Mg5ZnO6 (Cmmm), (010) surface, 6.3 Å film by HSE => theoretical bandgap energy 3.81 eV